r2SCAN+rVV10 gives an isolated slab with 6 metal-atom layers built from bulk ferroelectric Pca21 Hf0.5Zr0.5O2 in the (111) orientation (polar axis c, Hf and Zr in alternate planes, with 1 × (OH⁻ added on the positive face and H⁺ added on the negative face), doped with 2 Y for Hf and 1 O vacancy per 45 Å² cell, dopants in the outermost cation layer at the polarization's positive face) (remark: not checked against measurements; includes a lasting rearrangement of the host) an effective coordination number averaged over Y sites of 6.05, a mean Y bond distance of 2.298 angstrom, an average net Bader charge per Y atom of 2.25 e, a d_min(Y–Y) of 3.51 angstrom, a shortest Y–V_O distance of 3.48 angstrom and a mean Δ(bond vector) far from dopants of 0.00 angstrom.